Computed values

Crystal & Symmetry & Functional & Result \\
\hline
Y$_{3}$Ni$_{3}$Ga & Cmcm & r2SCAN & Ga-site V$_{zz}$ 5.26 ×10²¹ V/m²; asymmetry parameter η of the Ga EFG tensor 0.78; Ga quadrupolar coupling constant C$_{Q}$ (absolute value) 21.7 MHz; position of the highest-frequency peak in the gallium NQR spectrum 11.9 MHz \\
In$_{2}$SiSe$_{3}$ & P$\bar{1}$ & r2SCAN+rVV10 & Si-site V$_{zz}$ -1.76 ×10²¹ V/m²; asymmetry parameter η of the Si EFG tensor 0.89 \\